Calculated properties

Cu₂HgSnSe₃Te (Cm) / optPBE-vdW / density of states within about 0.4 eV of the Fermi energy 0.165 states/eV per atom
LaAuGaAl₂ (Imm2) / SCAN+rVV10 (remark: doubtful: it includes the strain energy of another functional's geometry) / formation energy -0.83 eV atom⁻¹
MnCu3Al6 (P3m1), (11-20) surface, 6.1 Å film / DFT-PBEsol (remark: doubtful) / density of states within about 0.2 eV of the Fermi energy 0.488 states/eV per atom / spin polarization near the Fermi level -33.81 %
Sr3Au9Ag2 (C2/m), Zn substituting for Au (8-fold site), 1 in 18 / WC / density of states within about 0.4 eV of the Fermi energy 0.296 states/eV per atom
CrCo7Rh (Imm2) / PBEsol+DMFT / largest long-lived d-shell local moment in the paramagnetic state 0.678 Bohr magnetons / largest instantaneous d-shell moment m_inst 2.331 Bohr magnetons / mass enhancement m*/m 2.048
Pt₂MgGa₂ (Cm) / HSE12s+SOC / density of states within about 0.4 eV of the Fermi energy 0.294 states/eV per atom
Cs₂OsO₄ (I4̄2m) / DFT (r2SCAN) / calculated E_gap 1.73 eV
ordered Ca₃Ga₀.₅Al₀.₅(100) (I4/mmm), slab thickness = 10.5 Å / vdW-DF-cx (remark: doubtful: it includes the strain energy of another functional's geometry) / γ_surf 0.78 J/m2
Zr₂MnCu(110) (P4/mmm), slab thickness = 9.0 Å / DFT (r2SCAN) / γ_surf 1.89 J/m2
CsY2TlSe4 (P-6m2) / DFT (r2SCAN) / formation energy -1.83 eV atom⁻¹
SrGe2I3Br3 (Cm) / r2SCAN+rVV10 / electron effective mass 0.55 m_0
tetragonal STO (I4/mcm), vanadium-on-Sr substitution, substitution level 1/8 / SCAN0 (remark: doubtful: differences from other cells or methods may come from unequal k-meshes, smearings or other settings) / maximum local spin moment 2.694 Bohr magnetons
ordered Hg₀.₂₅Zn₀.₇₅Se₀.₂₅Te₀.₇₅ (P3m1), Sb-on-Te substitution (Sb_{Te}) (next to 1 Hg and 3 Zn), substitution level 1/12 / r2SCAN+rVV10 / calculated width of the largest electronic gap close to EF 0.316 eV / calculated E_gap (HOMO-LUMO) 0.000 eV
CrB-type scandium monosilicide(100) (Cmcm), slab thickness = 9.9 Å / hybrid DFT (HSE06) / density of states within about 0.2 eV of the Fermi energy 0.561 states/eV per atom
Sc₈C₃NS₃ (R3̄m), In-on-Sc substitution (In_{Sc}) (6-fold site), substitution level 1/16 / DFT-PBEsol / density of states within about 0.4 eV of the Fermi energy 0.350 states/eV per atom
Ag₃As₂O₈ (P1̄), neutral Ag monovacancy (V_{Ag}) (5-fold site), 26-atom simulation cell / hybrid DFT (HSE06) / density of states within about 0.4 eV of the Fermi energy 0.185 states/eV per atom
HfPo (P63/mmc), (10-10) surface, 9.6 Å film / r2SCAN+SOC (remark: doubtful: it includes the strain energy of another functional's geometry) / γ_surf 0.35 J/m2
ordered In₀.₁₂₅Ga₀.₃₇₅Al₀.₅N (P1), neutral native In interstitial (Inᵢ), 32-atom simulation cell / DFT (r2SCAN) / M_tot per cell 1 Bohr magnetons / maximum local spin moment 0.125 Bohr magnetons
Li₂Ga₂₂Ge₃ (P1), widely separated impurity pair / DFT-PBEsol / shortest Li–Li distance 5.215 Å
PdIn₂ (Fm3̄m) / MACE-MPA-0 (machine-learned potential) / bulk modulus B 67 GPa
NbRhNi₄ (F4̄3m), neutral Rh antisite on the Nb site (Rh_{Nb}), 24-atom simulation cell / PBEsol+DMFT / largest long-lived d-shell local moment in the paramagnetic state 0.197 Bohr magnetons / largest instantaneous d-shell moment m_inst 1.745 Bohr magnetons
Ba2CaB2Se2S4 (P-1) / hybrid DFT (HSE06) / formation energy -1.44 eV atom⁻¹
La₈Ir₃Te₄Se (R3̄m), neutral native La interstitial (Laᵢ), 32-atom simulation cell / DFT-PBEsol / density of states within about 0.4 eV of the Fermi energy 0.720 states/eV per atom
Gd₂GeO₅ (P2₁/c), Na-on-Ge substitution (Na_{Ge}), substitution level 1/4 / DD-RSH-CAM (remark: doubtful) / calculated width of the largest electronic gap close to EF 4.362 eV
BiTe₂ (C2/m), two-dimensional (2D) nanosheet, 1 ML / HSE06+D3(BJ) / ionization energy 5.28 eV
Mg2Pd3Zn4 (C2/m) / PET-OMat-S (machine-learned potential) / lowest zone-center optical phonon frequency (negative if imaginary) 72.08 cm^-1
wurtzite CdS (P63mc), Cu substituting for Cd, 1 in 18 / hybrid DFT (HSE06) / calculated width of the largest electronic gap close to EF 1.192 eV / M_tot per cell 1 Bohr magnetons / maximum local spin moment 0.499 Bohr magnetons; vs measured: undoped CdS (hexagonal, P63mc): band gap 2.42 eV
V₉Te₈ (P1), Nb-on-vanadium substitution (Nb_{V}) (site 1 of 9), substitution level 1/18 / DFT (r2SCAN) / ΔE_sub -0.13 eV
NiCu₂Zn₃(101) (P4/mmm), slab thickness = 10.4 Å / DFT (LDA) / work function Φ 4.62 eV
K₂CuBrCl₆ (I4/mmm) / hybrid DFT (HSE06) / formation energy -0.97 eV atom⁻¹
In2Ga4Te5Se, neutral Te vacancy (site 5 of 5) in a sheet, 36-atom cell / DFT (LDA) (remark: doubtful) / ionization energy 5.31 eV
germanium telluride, neutral Ge monovacancy (V_{Ge}) in a sheet, 32-atom simulation cell / DFT (r2SCAN) / z_max − z_min of the atomic positions 1.565 Å / mean outward NN displacement Δr around the defect -0.015 Å / maximum atomic displacement in the host lattice 0.051 Å